First-principles data

Compound & Space group & Case & Theory & Work function φ [eV] \\
\hline
Cr$_2$ThSi$_2$C (102) & P4/mmm & treated as non-magnetic & LDA & 4.18 \\
lanthanum aluminum silicide LaAl$_2$Si$_2$ & P$\bar{3}$m1 & (0001) slab & r²SCAN & 4.31 \\
magnesium indium nitride Mg$_3$InN & Pm$\bar{3}$m & (310) slab & r²SCAN & 3.58 \\
Ge$_5$Te$_6$ (010) & C2/m & - & r²SCAN & 4.95 \\
TaNbAl6 & P4/mmm & (112) surface & r²SCAN & 4.34 \\
scandium zirconium nitride Sc$_5$Zr$_4$N$_{10}$ & C2/m & (102) slab & r²SCAN & 2.77 \\
hafnium titanium carbide Hf$_3$TiC$_4$ & R$\bar{3}$m & (01$\bar{1}$8) slab & r²SCAN & 4.23 \\
aluminum titanium vanadium nitride AlTi$_2$V$_2$N$_3$ & P6$_3$/mmc & (10$\bar{1}$2) slab & r²SCAN & 3.37 \\
Mn8Si2B3 & Pmmn & (001) surface & r²SCAN & 4.86 \\
Ca2Pd3Ge & R-3m & (01-15) surface & r²SCAN+rVV10 & 3.38 \\
BaFe2Al9 & P6/mmm & (11-20) surface & r²SCAN & 3.90 \\
MnGaAl2 & I4/mmm & (110) surface & r²SCAN & 4.10 \\